Computed values

We ran r2SCAN+rVV10 on Bi2Ge2Sr5 (space group No. 64) and found that its volume is 34.6 Å³ per atom.

We ran r2SCAN+rVV10 shifted to the HSE06 gap on Br2Cl4PuTl2 (space group No. 12) and found that its refractive index at 589 nm (along b) is 2.06, its refractive index at 589 nm (perpendicular to the ab plane) is 2.08 and its refractive index at 589 nm (along a) is 2.18.

When IrMgRhTa (space group No. 119) is calculated with r2SCAN, the bulk modulus is 223 GPa.

We ran r2SCAN+rVV10 on Ba2Zn (space group No. 139) and found that its permittivity at 633 nm (ε1) is -6.6 and its permittivity at 633 nm (ε2) is 9.6.

When KNNa (space group No. 12) is calculated with r2SCAN+rVV10, the mean Bader charge (K) is 0.75 e, the mean Bader charge (Na) is -0.17 e and the mean Bader charge (N) is -0.57 e.

We ran r2SCAN+U on olivine lithium iron arsenate (space group No. 62) and found that its distance to the next valence band of its spin is 0.00 eV.

We ran r2SCAN on YPd4Au2 (space group I4/mmm) and found that its mean Bader basin volume (Y) is 15.1 Å³, its mean Bader basin volume (Pd) is 18.0 Å³ and its mean Bader basin volume (Au) is 18.2 Å³.

We ran r2SCAN on Ni2VAl (space group Fm-3m) and found that its permittivity at 633 nm (ε1) is 19 and its permittivity at 633 nm (ε2) is 14.

We ran r2SCAN on CaCl3F12 (space group No. 161) and found that its states at the Fermi level is 0.75 per eV per atom.

We ran r2SCAN on ordered Ta0.5Nb2.5W2 (space group No. 123) and found that its colour CIELAB (L*) is 79, its colour CIELAB (a*) is 1, its colour CIELAB (b*) is 1 and its colour CIELAB (C*) is 2.

When AgCl4KTl2 (space group No. 74) is calculated with r2SCAN+rVV10, the mean Bader basin volume (K) is 19.6 Å³, the mean Bader basin volume (Tl) is 31.5 Å³, the mean Bader basin volume (Ag) is 21.2 Å³ and the mean Bader basin volume (Cl) is 30.6 Å³.

We ran r2SCAN+U+rVV10 on Co5MgNiO12 (space group No. 1) and found that its energy above hull is 136 meV/atom and its density is 5.10 g/cm³.